Compound & Symmetry & Case & Functional & Remark & Result \\
\hline
VFeSb & P63/mmc & ε_[1-100] = -3%, uniaxial & optB86b-vdW & - & electronic DOS in a window of about ±0.2 eV centered on the Fermi energy 1.411 states/eV per atom \\
AlTe & Fm-3m & - & AM05 & - & mean atomic volume 25 Å^3/atom \\
Sc2AlN3 & I4/mmm & at 1.5 GPa & PET-MAD-S 1.6+D3(BJ) (machine-learned potential) & - & mean atomic volume 10 Å^3/atom \\
AgCuAsO4 & I-4 & - & GGA-PBEsol & - & formation enthalpy -0.8 eV atom⁻¹ \\
KLuO2 & P63/mmc & shear strain of +2.25% between the [1-100] and [11-20] directions & r²SCAN & - & E_strain 1.909 meV/atom; stress in shear 1.788 GPa \\
ZrNb3C3 & R3m & at 1.5 GPa & HSE & doubtful: the average over energy may be far from the value at the Fermi level itself, and can even change the other way & electronic DOS in a window of about ±0.2 eV centered on the Fermi energy 0.576 states/eV per atom \\
Al5B2P2Sb5 & R3m & - & PET-MAD-S 1.6 (machine-learned potential) & - & elastic stiffness constant C44 33.66 GPa; isotropic Poisson ratio (VRH) 0.280; empirical-model Hv 5.068 GPa; longitudinal wave velocity of the polycrystalline aggregate 5.157 km s⁻¹; isotropic aggregate V_S 2.851 km s⁻¹; Debye temperature Θ_D from the average sound velocity 328.9 K \\
MgPb2SnSe2S2 & P2/m & - & LC-ωPBE & - & calculated band gap 3.8 eV \\
Sn2SSe3 & Pm & - & r2SCAN+D3(BJ) & - & crystal density 5.496 g/cm3; average nearest-neighbor distance 2.650 Å; unit cell dimension a 6.173 Å; unit-cell edge length b 3.784 Å; cell length c 6.549 Å; interaxial angle β in the conventional cell 90.04 degrees \\
Al5P3AsSb & R3m & - & HSE & - & formation enthalpy -0.6 eV atom⁻¹ \\
KHS & P21/m & - & AM05 & - & mean atomic volume 24 Å^3/atom \\
Cu10InSn & C2/m & -0.8% biaxial strain in the (010) plane & r²SCAN & - & mean atomic volume 13 Å^3/atom \\
YTiN2 & C2/m & - & vdW-DF3-opt1 & - & mean atomic volume 12 Å^3/atom \\
VS2 & P42/mnm & - & HSE & - & electronic DOS in a window of about ±0.4 eV centered on the Fermi energy 0.534 states/eV per atom \\
CsKAuP & P21/m & at 2 GPa & r²SCAN & - & unit cell dimension a 6.110 Å; unit-cell edge length b 6.141 Å; cell length c 6.590 Å; crystal density 5.648 g/cm3; average nearest-neighbor distance 2.896 Å; minimum first-shell distance around Au 2.398 Å \\
InAlP2 & P3m1 & - & GGA-PBEsol & - & lowest optical phonon frequency at Γ (imaginary shown as negative) 71.92 1/cm; orientation-averaged phonon thermal conductivity at 300 K 36.82 W/m·K; basal-plane (⊥ c) lattice thermal conductivity at T = 300 K 41.55 W/m·K; c-axis phonon thermal conductivity κ_ph at T = 300 K 27.38 W/m·K; mean κ_lat of the monoisotopic crystal at T = 300 K 36.94 W/m·K \\
La3YSc4Sb4 & I4mm & - & SevenNet-l3i5 (machine-learned potential) & - & bulk modulus B_0 62 GPa \\
HfIr2Si2 & I4/mmm & - & r²SCAN & - & crystal density 13.43 g/cm3; average nearest-neighbor distance 2.461 Å; unit cell dimension a 3.955 Å; cell length c 9.788 Å; average of the 4 shortest interatomic distances from the Ir site 2.373 Å \\
Cs2PbCl2Br2 & I4/mmm & - & GGA-PBEsol & - & lowest optical phonon frequency at Γ (imaginary shown as negative) 18.34 1/cm; average ε_∞ 3.462; n_∞ (orientational average) 1.861 \\
GaScIn2N4 & C2/m & - & HSE & - & calculated band gap 2.0 eV \\
In2GaAlSb4 & Pmm2 & - & HSE & - & calculated band gap 0.7 eV \\
costibite CoSbS & Pmn21 & - & GAM & - & electronic DOS in a window of about ±0.2 eV centered on the Fermi energy 0.203 states/eV per atom \\
Nb7MoC4 & P3m1 & - & GGA-PBEsol & - & formation enthalpy -0.5 eV atom⁻¹ \\
Cs2CaMgAs2 & P-4m2 & - & GGA-PBEsol & - & elastic stiffness constant C33 30.93 GPa; elastic stiffness constant C44 9.74 GPa; isotropic Poisson ratio (VRH) 0.244; longitudinal wave velocity of the polycrystalline aggregate 3.184 km s⁻¹; isotropic aggregate V_S 1.852 km s⁻¹; Debye temperature Θ_D from the average sound velocity 191.4 K \\